Crystal & Space group & Case & Functional & Remark & Result \\
\hline
rutile-phase TiO2 containing 2 Al in place of Ti and 1 vacant O site per 8 formula units & - & (100) film, biaxial strain ε = -1%, minimum-energy configuration among those sampled, P1 & HSE06 on r2SCAN+rVV10 geometries & not checked against measurements & calculated energy gap 3.8 eV \\
solution-phase reaction CH3COOH + Si(OH)(NH2)2(NHSiH3) → Si(OH)(NH2)2(OC(O)(CH3)) + SiH3(NH2) (solvent: water) & - & solutes in molecular (undissociated) form, 1 M in pure water, implicit solvation only & ωB97M-V/C-PCM//B3LYP-D4 & checked against only a few measurements & free energy of reaction ΔGr (T = 25 °C) -26.8 kJ mol⁻¹ \\
(101)-oriented α-cristobalite SiO2 with 4.9 single surface silanol groups per square nanometer & - & etch step (*O)3SiH + HF(g) → (*O)2SiHF + *OH (HF breaking the Si-O back bond), simulation cell of 1.63 nm² & RPBE//r2SCAN+rVV10 & not checked against measurements & energy change on adsorption of the intact reactant (negative if bound) -0.39 eV; reaction energy ΔEr (product relative to isolated reactants) 0.53 eV; product energy relative to the separated reactants at the best site found -0.07 eV \\
W(OH)F4 adsorbate on the silicon-terminated (112) face of tetragonal-phase WSi2 & - & - & RPBE//rev-vdW-DF2 & the same calculation in rev-vdW-DF2 missed its lab check; some starts fell apart, so it may be short-lived & ΔEf [W(s), HF(g), H2O(g), H2(g) reference] -2.17 eV \\
amorphous oxide with a metal composition of In:Ga:Zn = 3:1:1 & - & interstitial H (charge -1; with two electrons trapped on metals) & r2SCAN & not checked against measurements; a learned potential made the glass; without the cell's charged background, about 0.2 eV higher per unit of positive charge; with the core hole its sign may differ; most sites may ionize in a larger cell; most sites include a lasting rearrangement of the glass; most sites are probably less stable than at charge +1 & initial-state ΔEB(O 1s) (mean for non-hydroxyl O within 4 Å of the defect, referenced to the same atoms in the defect-free cell, averaged over 15 sites) -0.05 eV; initial-state chemical shift of the O 1s binding energy (average for O up to 4 Å from the defect, OH groups excluded, relative to their own defect-free values, lower end of the range over 15 sites) -0.18 eV; initial-state O 1s core-electron binding energy shift (ΔCEBE) from the same atoms in the defect-free host, averaged over non-hydroxyl O within 4 Å of the defect, maximum of 15 sites sampled 0.08 eV \\
7-layer stack of H-MoTe2 in AbA BcB CaC AbA BcB CaC AbA stacking & - & site order: bottom to top, uppercase = anion & optB86b-vdW & not checked against measurements & lattice constant set equal to that of the freestanding monolayer 3.518 Å; layer-layer binding energy per vdW interface 24.98 meV/Å^2; potential step ΔV (upper minus lower vacuum) -341.9 mV; perpendicular 2D polarization P⊥ (positive from bottom to top) -3.027 pC/m \\
β-Si3N4(0001) (6.0 NH2/nm², 6.0 NH/nm²) & - & F atom (in F5Mo; bonded to Mo; 4.0 Å above the adsorbate-free surface's top heavy atom) of reacted MoF6 (split into F5H2MoN (with NH2 from the slab, with no bond to the surface) and F (on Si)), areal coverage of 0.67 per square nanometer & r2SCAN ΔSCF on r2SCAN+rVV10 geometries & not checked against measurements; other products may be lower; less sure, as electrons probably drifted into a level that the hole pulls down; a charge-transfer final state, so the main line may lie higher & chemical shift ΔEb of the fluorine 1s binding energy relative to fluorine bonded to molybdenum in MoF6 vapour -4.72 eV; core-hole screening part of the F 1s CLS relative to F bonded to Mo in an isolated MoF6 molecule -1.49 eV \\
hydroxylated monoclinic HfO2(001) surface bearing 7.6 bridging OH/nm², after 3.8 OH/nm² were substituted by Br & - & reaction OH(surface) + 1/2 Br2(g) → Br(surface) + 1/2 O2(g) + 1/2 H2(g), surface area of 1.05 nm² per cell & HSE06//r2SCAN+rVV10 & not checked against measurements & average reaction energy from zero to this coverage 2.08 eV \\
LaF3(s) & P-3c1 & etch reaction LaF3(s) + 2 CO(g) → LaF3(CO)2(g) & rev-vdW-DF2//r2SCAN+rVV10 & only r2SCAN+rVV10 has a lab check's verdict & total reaction energy per atom removed 3.33 eV \\
gas-phase reaction B(nPr)3 → BH(nPr)2 + propene & - & - & PBE0-D3(BJ)//ωB97M-V & the same calculation in ωB97M-V missed its lab check; the saddle lies below the separated products & ΔH‡ (298 K), one step 115.8 kJ mol⁻¹ \\
gas-phase reaction MoCl6 + NH3 → MoCl5(NH2) + HCl & - & - & transition-state theory on ωB97M(2)//PBE0-D3(BJ) & not checked against measurements; the barrier from the reactants' complex may be much higher & log10 of the pseudo-first-order rate constant in s⁻¹ at 100 Pa of co-reactant and 200 °C -2.9; log10 of the pseudo-first-order rate constant in s⁻¹ at 100 Pa of co-reactant and 300 °C -1.8; log10 of the pseudo-first-order rate constant in s⁻¹ at 100 Pa of co-reactant and 400 °C -1.0 \\
surface Si vacancy on Si-terminated TiSi(110) (FeB structure) & - & topmost atoms moved to the most favorable positions found, as-cut periodicity retained & RPBE & not checked against measurements; uses lower magnetic states in which it wasn't relaxed; this form of the face wouldn't be stable in equilibrium & effective formation energy, measured from the perfectly stoichiometric bulk crystal at 300 °C 0.14 eV \\
reaction Cu(hfac)(vtms)* → Cu(vtms)* + hfac* on Al-terminated θ-CuAl2(001) precovered with 5.5 CH3 per nm² & - & 1.83 nm² cell, hfac: hexafluoroacetylacetonate, vtms: vinyltrimethylsilane, SiC5H12 & r2SCAN+rVV10//rev-vdW-DF2 & the same calculation in rev-vdW-DF2 missed its lab check on clean surfaces' barriers; the surface itself rearranges; the layer rearranges into a higher form than its reference, and a lower one may exist; it may split as it lands & Ea from the adsorbed reactant 0.19 eV \\
clean (110) surface of molybdenum & - & surface Mo atom (bonded to H and 10 Mo, and to 2 C of the adsorbate; 0.1 Å above the adsorbate-free surface's top heavy atom) beside intact adsorbed acetylacetone (enol), areal coverage of 0.89 per square nanometer & r2SCAN on r2SCAN+rVV10 geometries & - & atoms-in-molecules (AIM) charge on Mo in the ground state 0.17 e; Bader charge of Mo with the core hole (hole charge included) -0.27 e \\
gaseous Ir(PF3) & - & name: (trifluorophosphine)iridium & ωB97M-V//ωB97X-D3(BJ) & - & Ir 5d character of the orbital vacated on vertical ionization 51 %; Ir 6s character of the orbital vacated on vertical ionization 43 %; r_rms (ionized orbital, vertical ionization) 1.5 Å \\
clean NiAl(110) surface & - & C atom (in CH3; bonded to 3 H, and to Al and 2 Ni of the surface) of reacted ZnMe2 (split into CH3Zn (on Al and Ni) and CH3 (on Al and Ni)), areal coverage of 1.08 per square nanometer & r2SCAN ΔSCF on r2SCAN+rVV10 geometries & not checked against measurements; other products may be lower & core-level C 1s binding-energy shift (relative to C bonded to 3 H and Zn in gaseous ZnMe2, after adding the adsorbate-free surface's work function) -0.70 eV; initial-state part of the C 1s shift (relative to C bonded to 3 H and Zn in gaseous ZnMe2, after adding the adsorbate-free surface's work function) 2.36 eV; final-state (screening) part of the C 1s shift (relative to C bonded to 3 H and Zn in gaseous ZnMe2, after adding the adsorbate-free surface's work function) -3.06 eV \\
solid Ti2(C4H10Se2)Cl8 (C4H10Se2 has SMILES CC[Se][Se]CC) & - & crystallizing as discrete molecules in P3121, with Z = 3 for the primitive cell & r2SCAN-D4//rev-vdW-DF2 & the same calculation in rev-vdW-DF2 missed its lab check on differences between like compounds; melting and decomposition are ignored; this method overstates metal-organics' vapor pressures, on average over tenfold & log10 vapour pressure (Pa) at 25 °C -3.6; log10 vapour pressure (Pa) at 175 °C 3.0; log10 vapour pressure (Pa) at 225 °C 4.3; log10 vapour pressure (Pa) at 275 °C 5.4; T_subl at p_sat = 1 Torr 419 K \\
(In, Ta) co-doped monoclinic ZrO2 (P21/c) with 6.25% In and 6.25% Ta on the cation sites & - & relaxed lattice parameters and positions (zero stress), one Zr28In2Ta2O64 SQS, no configurational averaging & PBEsol & not checked against measurements & shortest lattice parameter of the pseudocubic cell 5.122 Å; intermediate edge length of the pseudocubic cell 5.205 Å; length of the longest pseudocubic cell edge 5.292 Å \\
gaseous BF(OH)2⁺ & - & doublet, cation of: fluorodihydroxyborane & ωB97X-D3(BJ) & - & ZPE correction 0.894 eV; ω_min (harmonic) 178 1/cm; ω_max (harmonic) 3680 1/cm \\
zinc-blende Ge0.5Si0.5 & - & Mn-on-Si substitution, chemically ordered model, uncharged defect, 3 unpaired e⁻ & HSE06 & rough, as its electronic state depends on the k-points & distance between Mn and its nearest Ge neighbour 2.48 Å; Mn–Ge stretching force constant for the nearest Ge atom 6.9 eV/Å²; interatomic distance r between Mn and its 2nd–4th closest Ge atoms 2.50 Å; radial force constant kr between Mn and each of the 2nd to 4th closest neighbouring Ge atoms 5.2 eV/Å² \\
the gas-phase reaction HfCpCl3 + SiH(OSiH3)3 → HfHCl3 + Si(OSiH3)3(cyclo[CHCHCHCHCH]) & - & second reactant: a molecular model of a hydride; surface modeled: silica & ωB97X-D3(BJ) & - & d(Hf-C) for the reacting bond of reactant 1 2.47 Å; MBO(Hf–C) for the reacting bond in the first reactant 1.82; Hirshfeld atomic charge on hafnium in reactant 1 0.56 e; Si–H bond length (reacting bond, second reactant) 1.47 Å; second-reactant Mayer bond order for the Si–H bond that undergoes reaction 0.97; q(Si) (Hirshfeld, reacting atom of reactant 2) 0.56 e \\
hexagonal 2H-WSe2 (P63/mmc) with Se sites 1% occupied by As (3.2×10²⁰ dopants/cm³) & - & bulk layered compound, periodic impurities in the neutral charge state, lattice vectors from r2SCAN+rVV10 before doping, SOC off & LAK on r2SCAN+rVV10 geometries & not checked against measurements & energy of the conduction valley at 0.25 of the way from K to H relative to the band edge (undoped host) 0.260 eV; change on doping in the energy of the conduction valley at 0.25 of the way from K to H relative to the band edge -0.002 eV; depth of the valence valley at K below the valence band edge (undoped host) 0.223 eV; change on doping in the depth of the valence valley at K below the valence band edge -0.011 eV \\
zinc blende Al0.75Sc0.25N with Zr on 12.5% of the cation sites and compensating vacancies on 4.17% of the cation sites & - & stress-free, one quasi-random Al28Sc12Zr6N48 cell & PBEsol & not checked against measurements & cell length a 4.585 Å \\
one Ge atom filling a monovacancy 4.4 Å beneath the Ir(111) surface & - & - & BEEF-vdW on rescaled rev-vdW-DF2 geometries & the same calculation in rev-vdW-DF2 missed its lab check on pure metals & Ge_Ir defect formation energy with chemical potentials from solid Ge and solid Ir 0.57 eV \\
gas-phase reaction VO(OiPr)3 + H2O → VO(OH)(OiPr)2 + iPrOH & - & - & PBE0-D3(BJ) & not checked against measurements; the barrier from the reactants' complex may be much higher & one-step activation enthalpy at 298 K relative to the separated reactants 45.3 kJ mol⁻¹; activation entropy ΔS‡ at 298 K and 1 bar, elementary step, referenced to the isolated reactants -142 J/(mol K) \\
the reaction RuO(EtCp)* → Ru(EtCp)* + O* on Ru(0001) & - & - & harmonic transition-state theory on r2SCAN+rVV10//rev-vdW-DF2 & the same calculation in rev-vdW-DF2 missed its lab check on barriers & lg(k_fwd/s⁻¹) at 200 °C 11.4; lg(k_fwd/s⁻¹) at 300 °C 11.7; lg(k_fwd/s⁻¹) at 400 °C 11.8; log10 of the reverse rate constant in s⁻¹ at 300 °C, per site at unit coverages 5.0 \\
polar Pca2₁ phase of ZrO2 with 3.12 cat.% La and 3.12 cat.% Ta & - & relaxed lattice parameters and positions (zero stress), one Zr30LaTaO64 SQS, no configurational averaging & r2SCAN+rVV10 & not checked against measurements & cell length a 5.283 Å; b 5.078 Å; cell length c 5.099 Å \\
Si dangling bond (three C back bonds) near the interface of SiO2 with the polar faces of 4H-SiC & - & 0.8 Å into the 4H-SiC from interface 1, the Si face, (0001), of 4H-SiC against SiO2, total charge 0, reaction: Si• + H2O → Si-OH + H & r2SCAN + transition-state theory with a kT/h prefactor & one path at one site in one model; the released atom ends up bonded, not free; not checked against measurements & decadic logarithm of the forward rate constant in 1/s, corrected for zero-point energy, at 125 °C -1.9; decadic logarithm of the forward rate constant in 1/s, corrected for zero-point energy, at 400 °C 4.4; log10(k_rev/s⁻¹) with zero-point energy correction at 125 °C -21.0; log10(k_rev/s⁻¹) with zero-point energy correction at 400 °C -6.9 \\
amorphous oxide with a metal composition of In:Ga:Zn = 4:1:1 & - & O atom (bonded to 2 Ga and 1 Zn; 2.94 Å from the defect) at an O vacancy (charge +2; the missing O was bonded to 2 In and 2 Ga; nearest metals Ga at 2.2 Å, In at 2.3 Å, In at 2.5 Å, Ga at 2.8 Å and Zn at 3.3 Å) & HSE06 on r2SCAN geometries & such values missed their lab check; a learned potential made the glass; includes a lasting rearrangement of the glass & C_Q(¹⁷O) 3.75 MHz \\
nitrogen-doped t-ZrO2 (P42/nmc), anion-site dopant fraction 6.25%, compensating oxygen-vacancy fraction 3.12% of O sites & - & fully relaxed Zr32O58N4 supercell & HSE06 on r2SCAN+rVV10 geometries & the same calculation in r2SCAN+rVV10 missed its lab check; the polar phase is strongly distorted; a more distorted form of the stress-free polar phase is lower & energy difference from the polar Pca2_1 phase, E − E(Pca2_1) -16.4 meV per formula unit \\
amorphous In-Zn mixed oxide with a molar In-to-Zn ratio of 1:3 & - & Zn atom (bonded to 4 O and 1 H; to 4 O without the defect; 1.90 Å from the defect) at interstitial H (charge -1; as H on metal; nearest metals Zn at 1.8 Å, Zn at 1.9 Å, In at 2.1 Å, Zn at 2.9 Å and Zn at 3.0 Å) & r2SCAN & such values missed their lab check; a learned potential made the glass; usually not the lowest form at this charge; the sign means little, as η is near 1 & ⁶⁷Zn quadrupolar coupling constant C_Q -10.7 MHz; electric-field-gradient (EFG) asymmetry η 0.95 \\
GaAs & F-43m & ordered alloy with Sb on 1 of 4 As sites, neutral Ga4As3Sb cell of symmetry P-43m, in tension along [111], other stresses relaxed & r2SCAN & - & relative change in volume ΔV/V0 under 1% tensile strain 0.6 %; relative change in volume ΔV/V0 under 2.5% tensile strain 1.7 %; relative change in volume ΔV/V0 under 5% tensile strain 3.4 %; relative change in volume ΔV/V0 under 7.5% tensile strain 5.3 %; relative change in volume ΔV/V0 under 10% tensile strain 7.4 %; relative change in volume ΔV/V0 under 12.5% tensile strain 9.5 % \\